F4̄3m ErNiSb(100)/P4/nmm SnO(001) interface | r²SCAN+rVV10 with HSE06 band edges (remark: 4f levels left out) | valence band step from SnO to ErNiSb: 0.400 eV | conduction band step from SnO to ErNiSb: 0.555 eV
P2₁/c NdSe₂(102̄)/R3̄m RbSmSe₂(101̄4) interface | r²SCAN+rVV10 with HSE06 band edges (remark: 4f levels left out) | valence band step from RbSmSe₂ to NdSe₂: 0.987 eV | conduction band step from RbSmSe₂ to NdSe₂: -1.08 eV
P63/mmc WS2(0001) on Cmc21 SrBi2Ta2O9(110) | r²SCAN+rVV10 with HSE06 band edges | valence band step from SrBi₂Ta₂O₉ to WS₂: 1.55 eV | conduction band step from SrBi₂Ta₂O₉ to WS₂: -0.684 eV
I4/mmm Sr3Ti2O7(001) on Fd-3m Si(100), fit 2 | r²SCAN+rVV10 with HSE06 band edges | valence band step from Si to Sr₃Ti₂O₇: -3.02 eV | conduction band step from Si to Sr₃Ti₂O₇: -0.688 eV
Cmc2₁ K₂S₃(100)/P6₃/mmc Na₃P(101̄1) interface | r²SCAN+rVV10 with HSE06 band edges | valence band step from Na₃P to K₂S₃: -1.24 eV | conduction band step from Na₃P to K₂S₃: -0.0297 eV
Pnma SrSnO₃(010)/Pm3̄m SrTiO₃(100) interface | r²SCAN+rVV10 with HSE06 band edges | valence band step from SrTiO₃ to SrSnO₃: -0.495 eV | conduction band step from SrTiO₃ to SrSnO₃: -0.257 eV
I4̄2d AgAlS₂(101)/F4̄3m InAs(110) interface | r²SCAN+rVV10 with HSE06 band edges | valence band step from InAs to AgAlS₂: -1.05 eV | conduction band step from InAs to AgAlS₂: 1.85 eV
P6₃mc AlN(101̄0)/Pnma YAlO₃(110) interface | r²SCAN+rVV10 with HSE06 band edges | valence band step from YAlO₃ to AlN: 1.24 eV | conduction band step from YAlO₃ to AlN: -0.474 eV
R3̄m TlSbTe₂(0001)/P6₃/mmc WSe₂(0001) interface | r²SCAN+rVV10 with HSE06 band edges | valence band step from WSe₂ to TlSbTe₂: 1.12 eV | conduction band step from WSe₂ to TlSbTe₂: -0.181 eV
I4̄ InPS₄(100)/P6₃/mmc GaS(0001) interface | r²SCAN+rVV10 with HSE06 band edges | valence band step from GaS to InPS₄: -1.30 eV | conduction band step from GaS to InPS₄: -0.115 eV
R3̄m CuGaO₂(011̄2)/F4̄3m AgI(110) interface | r²SCAN+rVV10 with HSE06 band edges | valence band step from AgI to CuGaO₂: -0.164 eV | conduction band step from AgI to CuGaO₂: 0.000541 eV
P42/mnm MgF2(100) on I4/mmm XeF2(110) | r²SCAN+rVV10 with HSE06 band edges | valence band step from XeF₂ to MgF₂: -2.02 eV | conduction band step from XeF₂ to MgF₂: 3.73 eV
P3̄m1 SrMg₂As₂(101̄1)/Pnma BeAl₂O₄(100) interface | r²SCAN+rVV10 with HSE06 band edges | valence band step from BeAl₂O₄ to SrMg₂As₂: 3.34 eV | conduction band step from BeAl₂O₄ to SrMg₂As₂: -3.21 eV
P3̄m1 CaZn₂P₂(0001)/Pmc2₁ ScAlN₂(010) [wurtzite (10-10)] interface | r²SCAN+rVV10 with HSE06 band edges | valence band step from ScAlN₂ to CaZn₂P₂: 1.66 eV | conduction band step from ScAlN₂ to CaZn₂P₂: -1.05 eV
P4̄m2 AlGaAs₂(001) [zincblende (100)]/I4̄2m Cu₂CdSnS₄(001) interface | r²SCAN+rVV10 with HSE06 band edges | valence band step from Cu₂CdSnS₄ to AlGaAs₂: 1.09 eV | conduction band step from Cu₂CdSnS₄ to AlGaAs₂: 1.77 eV
P63/mmc GaS(0001) on F-43m CdSe(110) | r²SCAN+rVV10 with HSE06 band edges | valence band step from CdSe to GaS: 0.0223 eV | conduction band step from CdSe to GaS: 0.910 eV
F4̄3m InSb(111)A/R3̄ La₄Ti₃O₁₂(0001) interface | r²SCAN+rVV10 with HSE06 band edges | valence band step from La₄Ti₃O₁₂ to InSb: 3.29 eV | conduction band step from La₄Ti₃O₁₂ to InSb: -1.12 eV
P4₂/m La₂Pd₂O₅(110)/Fd3̄m ZnAl₂O₄(111) interface | r²SCAN+rVV10 with HSE06 band edges | valence band step from ZnAl₂O₄ to La₂Pd₂O₅: 1.09 eV | conduction band step from ZnAl₂O₄ to La₂Pd₂O₅: -2.08 eV
P3̄1m BaSb₂O₆(112̄0)/P4₂/mnm TiO₂(100) interface | r²SCAN+rVV10 with HSE06 band edges | valence band step from TiO₂ to BaSb₂O₆: -1.51 eV | conduction band step from TiO₂ to BaSb₂O₆: -0.0209 eV
C2/c Ta₂O₅(100)/F4̄3m BeS(110) interface | r²SCAN+rVV10 with HSE06 band edges | valence band step from BeS to Ta₂O₅: -2.28 eV | conduction band step from BeS to Ta₂O₅: -1.67 eV
P3̄m1 SrMg₂N₂(101̄1)/P6₃/mmc WSe₂(0001) interface, coincidence cell 2 | r²SCAN+rVV10 with HSE06 band edges | valence band step from WSe₂ to SrMg₂N₂: 0.471 eV | conduction band step from WSe₂ to SrMg₂N₂: 2.00 eV
Pnma GeSe(001)/C2/c GdNbO₄(010) interface | r²SCAN+rVV10 with HSE06 band edges (remark: 4f levels left out) | valence band step from GdNbO₄ to GeSe: 3.32 eV | conduction band step from GdNbO₄ to GeSe: -0.530 eV
P-3m1 SrZn2P2(10-11) on I-42d CuGaS2(101) | r²SCAN+rVV10 with HSE06 band edges | valence band step from CuGaS₂ to SrZn₂P₂: 1.18 eV | conduction band step from CuGaS₂ to SrZn₂P₂: 0.441 eV
P3121 AlPO4(0001) on P3121 GaPO4(0001) | r²SCAN+rVV10 with HSE06 band edges | valence band step from GaPO₄ to AlPO₄: -0.00575 eV | conduction band step from GaPO₄ to AlPO₄: 1.12 eV